Calculated properties

wurtzite-derived BeSiN2, W dopant on a Si site, 1 of 16 replaced by HSE06 => a 5.005 Å, cell parameter along the b axis 5.765 Å, lattice parameter c 4.663 Å, mean dopant–neighbour distance over the 4 closest atoms 1.964 Å, relative change in mean atomic volume 1.530 %
Pt4SnS10 (No. 12) by r²SCAN+D3(BJ) => a 21.38 Å, cell parameter along the b axis 3.569 Å, lattice parameter c 8.219 Å